Computed values

When O4TiV [I-4m2, no. 119] is calculated with DFT-PBEsol (remark: doubtful: it includes the strain energy of another functional's geometry), the formation energy is -2.83 eV/atom. We ran DFT (LDA) on the (010) surface plane of ordered LiGa0.5Al0.5O2 [C2/m, no. 12] (7.2 Å thick) and found that its electron affinity is 3.66 eV. We ran DFT-PBEsol on ordered Sn0.5Ge0.5Si4Pb [Cm, no. 8] and found that its energy of mixing from Sn3GeSi8 and Pb3GeSi8 in the Cm structure is 2.132 meV/atom. When the (010) surface plane of ordered Al0.25Ga0.75N [Cm, no. 8] (8.0 Å thick) is calculated with HSE06@PBE, the electron affinity is 3.58 eV. When the (10-10) surface plane of NiSn2Zn [P-3m1, no. 164] (3.6 Å thick) is calculated with DFT (LDA), the work function is 4.48 eV. When a neutral gallium self-interstitial in lithium thiogallate (LiGaS2) [R3m, no. 160] (28 atoms per supercell) is calculated with DFT-PBE, the largest shift of a host atom is 0.572 Å. We ran rev-vdW-DF2 on a two-dimensional structure of CoH2O2 [P-3m1, no. 164] (2 monolayers) and found that its work function is 2.25 eV. We ran PET-OMat-S (machine-learned potential) on a neutral arsenic monovacancy in gallium arsenide (GaAs) [Cmc21, no. 36] (+1% biaxial (10-10) strain, 32-atom supercell, As-rich conditions) and found that its formation energy is 2.87 eV. We ran PBE+D3(BJ) on ordered Ga0.5In1.5O3 [Cm, no. 8] (remark: doubtful) and found that its hole mass (harmonic mean over directions) is 2.627 m_e. When Sb6SeTe8 [Cm, no. 8] is calculated with PBE+D3(BJ), the formation energy is -0.13 eV/atom. When hafnon (hafnium silicate) is calculated with DFT-r2SCAN, the formation energy is -3.45 eV/atom. In experiments on it, the formation enthalpy is -2050.6 kJ/mol (hafnon (zircon structure), 298 K, drop solution calorimetry). We ran DFT-PBEsol on the (110) surface plane of ordered Ba0.1Sr0.1Ca0.8 [P4/m, no. 83] (18.6 Å thick) and found that its mean distance to the nearest neighbour is 3.841 Å, its distance between the film's outermost nuclei is 17.30 Å and its shortest distance between two atoms is 3.794 Å.